Cu3TiTe4 (P-43m) by r2SCAN → bulk resistivity at room temperature 125.6 μΩ cm
Ba2Pt (P-3m1) by PBEsol → bulk resistivity at room temperature 23.0 μΩ cm
Ir4ZnAl3 (Im-3m) by r2SCAN → bulk resistivity at room temperature 2.3 μΩ cm
PbThSe (P4/nmm) by PBEsol → bulk resistivity at room temperature 11.3 μΩ cm